Calculated properties

1. neutral aqueous hydrolysis of In(OH)₂(H₂O)–PH₂ (a cluster mimicking InP) at the In–P bond, 2 further explicit waters, in pure water, hydrolysis: ωB97M-V/SMD//B3LYP-D4 (remark: this method missed its lab check; the metal has fewer neighbors than in many solids, so may react far more easily than its film; the metal may hold too few waters; ωB97M-V's barriers on metals are below measured ones) Δ‡G at 25 °C (greatest increase from the reactants or any preceding local minimum) 95.0 kJ mol⁻¹, decadic logarithm of the Eyring–Polanyi rate per bond in s⁻¹ at 25 °C in neat water -3.9
2. neutral hydrolysis of the Zr–N bond of ZrF₃-NHZr(OH)₃ (a model cluster for the oxidized zirconium nitride surface) in water, 3 further explicit waters, in pure water, hydrolysis: LC-ωPBE-D3(BJ)/SMD//B3LYP-D4 (remark: this method missed its lab check; the metal has fewer neighbors than in many solids, so may react far more easily than its film; the metal may hold too few waters; ωB97M-V's barriers on metals are below measured ones; forms with a further bridge, which can be much lower, were left out) Δ‡G at 25 °C (greatest increase from the reactants or any preceding local minimum) 78.3 kJ mol⁻¹, decadic logarithm of the Eyring–Polanyi rate per bond in s⁻¹ at 25 °C in neat water -0.9